First-principles data

Within scalar-relativistic r²SCAN, a pair of neutral Na and Y atoms in vacuum (lowest-energy electronic solution found) is found to have a highest occupied molecular orbital energy at a separation of 0.2 Å of -4.97 eV, a highest occupied molecular orbital energy at a separation of 0.25 Å of -5.13 eV, a highest occupied molecular orbital energy at a separation of 0.3 Å of -5.16 eV, a highest occupied molecular orbital energy at a separation of 0.35 Å of -4.71 eV, a highest occupied molecular orbital energy at a separation of 0.4 Å of -4.51 eV and a highest occupied molecular orbital energy at a separation of 0.45 Å of -4.23 eV.

Within scalar-relativistic r²SCAN, an isolated pair of neutral Al and La atoms (lowest electronic state found) is found to have a highest occupied molecular orbital energy at a separation of 0.25 Å of -2.95 eV, a highest occupied molecular orbital energy at a separation of 0.3 Å of -3.17 eV, a highest occupied molecular orbital energy at a separation of 0.35 Å of -2.84 eV, a highest occupied molecular orbital energy at a separation of 0.4 Å of -3.05 eV, a highest occupied molecular orbital energy at a separation of 0.45 Å of -3.06 eV and a highest occupied molecular orbital energy at a separation of 0.5 Å of -3.10 eV.

a pair of neutral Mn and I atoms in vacuum (lowest-energy electronic solution found) was studied in scalar-relativistic r²SCAN, where its highest occupied molecular orbital energy at a separation of 0.7 Å equals -5.03 eV, its highest occupied molecular orbital energy at a separation of 0.8 Å equals -5.24 eV, its highest occupied molecular orbital energy at a separation of 0.9 Å equals -6.04 eV, its highest occupied molecular orbital energy at a separation of 1 Å equals -5.05 eV, its highest occupied molecular orbital energy at a separation of 1.1 Å equals -5.13 eV and its highest occupied molecular orbital energy at a separation of 1.2 Å equals -4.77 eV.

Within scalar-relativistic r²SCAN, an isolated pair of neutral Fe and I atoms (lowest electronic state found) is found to have a highest occupied molecular orbital energy at a separation of 1.3 Å of -5.10 eV, a highest occupied molecular orbital energy at a separation of 1.4 Å of -5.34 eV, a highest occupied molecular orbital energy at a separation of 1.5 Å of -4.85 eV, a highest occupied molecular orbital energy at a separation of 1.6 Å of -4.56 eV, a highest occupied molecular orbital energy at a separation of 1.8 Å of -4.28 eV and a highest occupied molecular orbital energy at a separation of 2 Å of -4.21 eV.

a pair of neutral Br and Pt atoms in vacuum (lowest-energy electronic solution found) was studied in scalar-relativistic r²SCAN, where its highest occupied molecular orbital energy at a separation of 1.4 Å equals -5.06 eV, its highest occupied molecular orbital energy at a separation of 1.5 Å equals -5.08 eV, its highest occupied molecular orbital energy at a separation of 1.6 Å equals -5.16 eV, its highest occupied molecular orbital energy at a separation of 1.8 Å equals -5.41 eV, its highest occupied molecular orbital energy at a separation of 2 Å equals -5.68 eV and its highest occupied molecular orbital energy at a separation of 2.2 Å equals -5.94 eV.

Within scalar-relativistic r²SCAN, a pair of neutral Ru and Pt atoms in vacuum (lowest-energy electronic solution found) is found to have a highest occupied molecular orbital energy at a separation of 0.4 Å of -3.82 eV, a highest occupied molecular orbital energy at a separation of 0.45 Å of -4.00 eV, a highest occupied molecular orbital energy at a separation of 0.5 Å of -3.75 eV, a highest occupied molecular orbital energy at a separation of 0.6 Å of -3.85 eV, a highest occupied molecular orbital energy at a separation of 0.7 Å of -4.14 eV and a highest occupied molecular orbital energy at a separation of 0.8 Å of -3.80 eV.

Within scalar-relativistic r²SCAN, a pair of neutral Cu and As atoms in vacuum (lowest-energy electronic solution found) is found to have a highest occupied molecular orbital energy at a separation of 0.6 Å of -6.68 eV, a highest occupied molecular orbital energy at a separation of 0.7 Å of -6.63 eV, a highest occupied molecular orbital energy at a separation of 0.8 Å of -7.10 eV, a highest occupied molecular orbital energy at a separation of 0.9 Å of -5.85 eV, a highest occupied molecular orbital energy at a separation of 1 Å of -5.50 eV and a highest occupied molecular orbital energy at a separation of 1.1 Å of -5.16 eV.

an isolated pair of neutral V and La atoms (lowest electronic state found) was studied in scalar-relativistic r²SCAN, where its highest occupied molecular orbital energy at a separation of 1.3 Å equals -3.66 eV, its highest occupied molecular orbital energy at a separation of 1.4 Å equals -3.35 eV, its highest occupied molecular orbital energy at a separation of 1.5 Å equals -3.10 eV, its highest occupied molecular orbital energy at a separation of 1.6 Å equals -2.78 eV, its highest occupied molecular orbital energy at a separation of 1.8 Å equals -2.51 eV and its highest occupied molecular orbital energy at a separation of 2 Å equals -3.24 eV.

a pair of neutral Br and Tc atoms in vacuum (lowest-energy electronic solution found) was studied in scalar-relativistic r²SCAN, where its highest occupied molecular orbital energy at a separation of 1.3 Å equals -4.49 eV, its highest occupied molecular orbital energy at a separation of 1.4 Å equals -4.06 eV, its highest occupied molecular orbital energy at a separation of 1.5 Å equals -4.40 eV, its highest occupied molecular orbital energy at a separation of 1.6 Å equals -4.42 eV, its highest occupied molecular orbital energy at a separation of 1.8 Å equals -4.23 eV and its highest occupied molecular orbital energy at a separation of 2 Å equals -4.11 eV.

Within scalar-relativistic r²SCAN, a pair of neutral Br and W atoms in vacuum (lowest-energy electronic solution found) is found to have a highest occupied molecular orbital energy at a separation of 1.4 Å of -3.52 eV, a highest occupied molecular orbital energy at a separation of 1.5 Å of -3.25 eV, a highest occupied molecular orbital energy at a separation of 1.6 Å of -3.81 eV, a highest occupied molecular orbital energy at a separation of 1.8 Å of -3.93 eV, a highest occupied molecular orbital energy at a separation of 2 Å of -4.23 eV and a highest occupied molecular orbital energy at a separation of 2.2 Å of -4.62 eV.

Within scalar-relativistic r²SCAN, a pair of neutral Li and Re atoms in vacuum (lowest-energy electronic solution found) is found to have a highest occupied molecular orbital energy at a separation of 0.9 Å of -5.10 eV, a highest occupied molecular orbital energy at a separation of 1 Å of -5.09 eV, a highest occupied molecular orbital energy at a separation of 1.1 Å of -5.01 eV, a highest occupied molecular orbital energy at a separation of 1.2 Å of -4.87 eV, a highest occupied molecular orbital energy at a separation of 1.3 Å of -4.79 eV and a highest occupied molecular orbital energy at a separation of 1.4 Å of -4.77 eV.

a pair of neutral Rb and Cd atoms in vacuum (lowest-energy electronic solution found) was studied in scalar-relativistic r²SCAN, where its highest occupied molecular orbital energy at a separation of 1.3 Å equals -2.60 eV, its highest occupied molecular orbital energy at a separation of 1.4 Å equals -2.54 eV, its highest occupied molecular orbital energy at a separation of 1.5 Å equals -2.47 eV, its highest occupied molecular orbital energy at a separation of 1.6 Å equals -2.39 eV, its highest occupied molecular orbital energy at a separation of 1.8 Å equals -2.24 eV and its highest occupied molecular orbital energy at a separation of 2 Å equals -2.09 eV.